| formula | symmetry | theory | plasma energy [eV] | Fermi velocity v_F (rms) [×10⁵ m/s] | ρλ [×10⁻¹⁶ Ω m²] | smallest principal plasma frequency [eV] | largest principal plasma frequency [eV] | product of resistivity and electron mean free path along the most favourable axis [×10⁻¹⁶ Ω m²] |
|---|---|---|---|---|---|---|---|---|
| Mo4Rh5Zn | P4/mmm | DFT-r2SCAN | 6.40 | 6.67 | 8.31 | 5.02 | 6.99 | 6.96 |